PBEsol run on Mg2Pd in I4/mcm, #140 finished: product of resistivity and electron mean free path along the c direction = 24.65 10⁻¹⁶ Ω m², ν (Hill average) = 0.304, aggregate compressional wave velocity V_P = 4.768 km s⁻¹, transverse sound velocity v_t of the polycrystalline aggregate = 2.529 km s⁻¹, θ_D from the mean sound velocity = 317.1 K